[r2SCAN+SOC] dimolybdenum carbide (#58), (010) face, 13.0 Å film: E_vac − E_F = 3.7 eV [experiment: Mo2C (phase not stated): work function 4.74 eV]
[DFT-r2SCAN] GaBa2AsO (#2), neutral gallium self-interstitial, 30-atom cell: maximum host-atom displacement = 1.190 Å
[SevenNet-0 (machine-learned potential)] AlCa2Sr (#99): single-crystal elastic constant C44 = 10.33 GPa, polycrystalline Poisson's ratio ν (Hill average) = 0.332, v_L (polycrystal) = 3.695 km s⁻¹, transverse wave speed c_T in a polycrystalline solid = 1.852 km s⁻¹, θ_D from elastic constants = 185.2 K
[DD-RSH-CAM] calcium nitride chloride (#194), neutral chlorine vacancy, 32-atom cell (remark: doubtful): theoretical widest band gap in the vicinity of the Fermi level = 1.496 eV
[r2SCAN+rVV10] beta-magnesium molybdate (#12), substitutional gallium on the magnesium site (site 1 of 2), 1 in 8: M_tot per cell = 1 Bohr magnetons, largest atomic spin magnetic moment = 0.103 Bohr magnetons
[DFT-HSE06] Al2In4P3As3 (#146), neutral arsenic vacancy (site 1 of 3), 24-atom cell, from the pure elements (remark: doubtful: it includes the strain energy of another functional's geometry): defect formation enthalpy ΔH_f = 2.6 eV
[DFT-r2SCAN] TiHf2Pb3O9 (#156), substitutional niobium on the hafnium site (site 1 of 2), 1 in 4: a-axis length = 5.737 Å, unit cell dimension c = 7.091 Å, average distance from the dopant site to its 6 nearest neighbors = 2.021 Å, ΔV_atom/V_atom = -0.833 %
[DFT (LDA)] ordered Cd0.5Hg0.5VO3 (#1) (remark: doubtful: it includes the strain energy of another functional's geometry): formation energy = -2.0 eV per atom
[MVS] LiVSi2O6 (C2/c): net magnetization = 0.2 μ_B/atom
[SevenNet-l3i5 (machine-learned potential)] Bi2Te3-type indium(III) telluride, substitutional iodine on the tellurium site (6-fold site), 1 in 21 (remark: doubtful: it includes the strain energy of another functional's geometry): substitution energy = -0.9 eV
[DFT-r2SCAN] ZnCr2C (#166), (11-20) face, 5.6 Å film: N(E) within ~0.2 eV of E_F = 0.440 states/eV per atom, spin polarisation near the Fermi level = 36.18 %, largest atomic spin magnetic moment = 3.252 Bohr magnetons
[DFT-r2SCAN] AuV (#129), neutral gold vacancy, 32-atom cell, V-rich: defect formation enthalpy ΔH_f = 1.4 eV